Calculated properties

According to r²SCAN on HSE06 geometries, an O substitutional on N adjacent to a Si substitutional on Al in wurtzite aluminum nitride in P63mc, No. 186 (charge -1, spin 1/2, about Cs symmetry, nucleus: O with 3 Al at 1.75 to 1.82 Å, part of the defect, 2.73 Å from the atom with the most spin) has an e²qQ/h for ¹⁷O of 3.64 MHz and a site spin magnetisation (Voronoi-cell integration) of 0.018 electrons.

At the rev-vdW-DF2 level, a bilayer of GaSe-type GaInS2 (S-Ga-In-S from the bottom) on GaSe in AbbA BaaB stacking (sites lettered from the bottom, anions in capitals, strained to a common lattice) (remark: not checked against measurements; sensitive to the choice of valence shells) shows a perpendicular distance between facing atomic planes of neighbouring layers of 3.185 Å.

According to a mean-field microkinetic model on optB88-vdW//rev-vdW-DF2 (worse than guessing on published processes), ruthenium thermal ALD on the Ru(0001) surface by alternating Ru3(CO)12 and N2O pulses (doses: 10 Pa for 2 s then 100 Pa for 10 s, with 5 s purges) (remark: this model missed its lab check; the model has no sink for the precursor's carbon, so any that stays limits growth; no sign that the precursor is stable) has an upper temperature limit of the ALD window (scanned from 50 to 400 °C) of 50 °C.

At the HSE level, a Ca substitutional on Si in silicon carbodiimide nitride (Si2CN4) in Aea2, No. 41 shows a 0–0 transition energy for electron capture starting from charge state -1 of 4.11 eV, a relaxation energy for electron capture in charge state -1 of 1.13 eV, an avg. phonon energy (e⁻ capture at q = -1) of 91 meV, a classical CC-diagram barrier to nonradiative electron trapping by a defect of charge -1 of 1.95 eV, a PL peak position for radiative electron capture by the -1 charge state of 2.97 eV and a spectral width of the emission at room temperature (e⁻ capture, initial q = -1) of 0.78 eV.

At the DD-RSH-CAM level, an interstitial Au atom in ScAl7N8 in Cm, No. 8 (an ordered alloy) (remark: a lower state may be missing; a charge may not be stable; the carriers may be the host's own; a further charge may be stable; this method missed its lab check) shows a q_max (stable charge states) of 4 e.

At the optB88-vdW//rev-vdW-DF2 level, (CH3)2NNH2* → N(CH3)2* + NH2* on C6H6/Mo(110) (C6H6 precoverage = 1.7 nm⁻²) (1.75 nm² cell) (remark: the same calculation in rev-vdW-DF2 missed its lab check on clean surfaces' barriers; any barrier to entering the layer is left out) shows an energy of the activated complex relative to the reactant in the gas phase of -1.23 eV.

According to HSE, N at the O site near the GaN(0001) interface with Al2O3 on top (1.1 Å into the amorphous Al2O3 from interface 1, the Ga face, (0001), of GaN against Al2O3, at a site bonded to 2 Al + 1 Ga) (remark: one site in one model; this method missed its lab check) has an E_t − E_v (0/-1), GaN of 1.63 eV, an E_CBM(GaN) − ε(0/-1) of 1.58 eV, a 0/-1 trap level above the valence band edge of amorphous Al2O3 of 2.17 eV and an E_c − E(0/-1), amorphous Al2O3 of 3.27 eV.

According to r²SCAN on r²SCAN+rVV10 geometries, a Cl atom (bonded to W, and to Ir of the surface; Cl-W 2.78 Å, Cl-surface Ir 2.38 Å) of intact adsorbed WOCl4 on pristine Ir(111) (coverage 0.98 per nm²) (remark: partly dissociated, with a bond stretched by over 18%; at best metastable, as a reacted form is lower) has an initial-state Bader charge of Cl (no core hole) of -0.46 e, a final-state partial charge on Cl from Bader analysis, including the charge of the core hole of 0.01 e and an increase in the adsorbate's Bader electron population with the core hole (an overestimate of the charge transfer) of 0.67.

At the LAK on r²SCAN geometries level, an O atom (neighbours Ga at 1.87 Å (which has 4 O), In at 2.09 Å (4 O), In at 2.14 Å (5 O); 2.57 Å from the defect) at an O vacancy with one H 3.3 Å away (charge 0; as H on metal; the missing O was bonded to 2 In, 1 Ga and 1 Zn; the metals nearest to the vacant site are In at 1.9 Å, In at 2.0 Å, In at 2.6 Å, In at 2.8 Å and Ga at 3.4 Å) in amorphous In-Ga-Zn oxide (In:Ga:Zn = 2:3:1) (remark: a learned potential made the glass; this form is never the stable one in HSE06) shows an integrated s spin density within the atom's PAW sphere of 0.007 electrons and an atomic p spin population (PAW sphere) of 0.074 electrons.

According to r²SCAN, C on Si's site next to Mg on Si's site in 4H-SiC in P63mc (in its lowest form at each charge) (remark: not checked against measurements) has an Ω_rel for q = -2 with E_F at the valence-band maximum of -1.9 Å³, an Ω_rel for q = -2 with E_F at the conduction-band minimum of -2.6 Å³, a sensitivity of the defect formation energy to biaxial tensile strain in the (001) plane, charge state -2, electron chemical potential at the VBM of 87 meV/%, a rate of change of the formation energy with uniaxial-stress tensile strain along [100], q = -2, Fermi energy at the valence band edge, lowest value over orientations of 9 meV/% and an upper limit over orientations of the formation energy vs. tensile strain slope, uniaxial stress along [100], charge -2, Fermi energy at the valence band edge of 53 meV/%.

According to DD-PBE0 on HSE06 geometries, a Li substitutional on Ga adjacent to a P substitutional on N in wurtzite gallium nitride (charge +1, spin 1/2, about C1 symmetry, nucleus: P with 1 N at 1.75 Å, 1 Li at 2.28 Å and 2 Ga at 2.32 to 2.33 Å, part of the defect and with the most spin) (remark: this charge is never the stable one) has a site spin magnetisation (Voronoi-cell integration) of 0.454 electrons.

At the r²SCAN+rVV10//rev-vdW-DF2 level, the reaction Al(CH3CH(CH2)CH3)3* → Al(CH3CH(CH2)CH3)2* + CH3CH(CH2)CH3* on Al-terminated RuAl(100) precovered with 1.9 acac per nm² (1.61 nm² cell, acac: acetylacetonate) (remark: the same calculation in rev-vdW-DF2 missed its lab check on clean surfaces' barriers; the barrier may be too high, as the path starts above the reactants' lowest state; any barrier to entering the layer is left out; only an estimate, as no saddle converged) shows an energy of the activated complex relative to the reactant in the gas phase of -0.82 eV.

According to GGA-PBEsol, a palladium adatom on rhodium (110) has an energy change when the adatom swaps with a surface atom of 0.418 eV.

At the HISS level, Ge on Si's site near the interface of HfO2/SiO2 on Si(001) (1.2 Å into the amorphous SiO2 from interface 2, the first interface of SiO2 with HfO2, at a site bonded to 4 O) (remark: one site in one model; shallow levels aren't counted; includes a wider rearrangement of the stack) shows an equilibrium trap charge state with E_F at E_v of Si of 0.00 e and a stable charge state at the Si CBM of -2 e.

According to HSE, C on Si's site next to Hf on Si's site in α-quartz SiO2 in P3221 (charge +1, spin 1/2, about C1 symmetry, nucleus: O with 2 Si at 1.60 to 1.62 Å, 2.52 Å from the atom with the most spin) has a PAW-sphere p spin population of the atom of 0.055 electrons.

At the r²SCAN+rVV10 level, the reaction GeH3SiH3(g) → GeH2SiH3* + H* (dissociative adsorption; GeH2SiH3 goes to the Ge rest atom and H to the Ge adatom) at an adatom and the nearest rest atom (bare Ge and bare Ge) on adatom-reconstructed clean Ge(111)-2×2 (1.66 nm² cell) shows a length of the newly formed Ge-Ge bond in the product of 2.43 Å and a bond distance of the new H-Ge bond in the product state of 1.56 Å.

According to GGA-PBEsol, a single platinum adatom at the B-type step edge, with its triangular microfacet, on aluminum (111) (remark: the adatom is metastable, as it's lower once it enters or rearranges the surface) has a total-energy difference, adatom at the base of the step minus adatom on the terrace of -1.175 eV.

According to r²SCAN, substitutional Cl on the O site in amorphous In-Ga-O (In:Ga = 1:5) (mean over sites) (remark: a learned potential made the glass; not checked against measurements; some of its traps are shallow in r2SCAN, and may ionise in a larger cell) has a (-/+) thermodynamic transition level below the conduction band edge of -0.74 eV.

According to TASK, a •N≡Ga3 dangling bond with the N replaced by S, near the interface of Si3N4 on polar-face GaN (1.0 Å into the GaN from interface 2, the N face, (000-1), of GaN against Si3N4) (remark: one site in one model; the carrier is trapped on other atoms nearby; the same calculation in HSE06 missed its lab check) has an E_t − E_v (+2/+1), GaN of 0.08 eV.

According to r²SCAN+rVV10, ZrO2:Ga (Pca2₁, 6.25% cation-site substitution, 1.56% of O sites vacant for charge balance) ((001) film at +2% biaxial strain, one quasi-random Zr30Ga2O63 cell, lowest unconstrained path found for polarization reversal in 32 formula units) (remark: not checked against measurements) has a polarisation switching barrier of 48.3 meV per formula unit.

At the r²SCAN ΔSCF level, Sn on Hf's site next to interstitial Cu in monoclinic HfO2 in P21/c (charge +3, atom: O with 1 Cu at 1.83 Å, 2 Hf at 2.18 to 2.20 Å and 1 Sn at 2.29 Å, 1.8 Å from the defect) (remark: such values missed their lab check; less sure, as charge may have moved towards the hole) shows an O 1s core-level shift relative to the same site in the perfect crystal of 1.40 eV, an O 1s binding energy minus its site-averaged value in the defect-free lattice of 1.16 eV and a screening contribution to the O 1s binding-energy shift with respect to the corresponding site in the pristine crystal of -0.62 eV.

According to optB88-vdW//rev-vdW-DF2, the reaction AlCpI* → AlI* + (Cp)* on Al-terminated D023-ZrAl3(110) (remark: this method puts whole depositions too far uphill) has an energy of reaction with all species adsorbed separately of 0.22 eV.

At the HSE level, a Li substitutional on Zn adjacent to a vacancy on the Zn sublattice in zincite (zinc oxide) (charge -1, spin 1, about C1 symmetry, nucleus: Zn with 4 O at 1.93 to 2.01 Å, 3.97 Å from the atom with the most spin) shows an eQV_zz/h (⁶⁷Zn) of 16.6 MHz, a η of 0.03, a site spin magnetisation (Voronoi-cell integration) of 0.007 electrons, a PAW-sphere s spin population of the atom of -0.005 electrons, a PAW-sphere p spin population of the atom of -0.006 electrons and a d-orbital spin population in the atom's PAW sphere of 0.018 electrons.

At the r²SCAN+rVV10 level, the band of the symmetric Si-H stretch of SiH3 bonded to Si (one mode per cell) at the reacting site after the step Si2H6(g) → Si2H5* + H* (at the two atoms of one dimer (bare Si and bare Ge)) on otherwise H-covered Si(001)-2×1 (2.4 nm² cell) (remark: not checked against measurements; the product may have lower forms) shows an absolute IR intensity A per cell (E-field perpendicular to the surface) of 0.1 km/mol.